We ran G0W0 with the Bethe-Salpeter equation (from r2SCAN) on BeMoO4 (I-4) (remark: estimated for the indirect exciton, with the direct one at 4.46 eV) and found that its theoretical optical gap by G0W0 and the Bethe-Salpeter equation is 4.30 eV.

We ran G0W0 with the Bethe-Salpeter equation (from r2SCAN) on MgKCl$_3$ (P4/mbm, tetragonal) (remark: estimated for the indirect exciton, with the direct one at 7.53 eV) and found that its theoretical optical gap by G0W0 and the Bethe-Salpeter equation is 7.24 eV.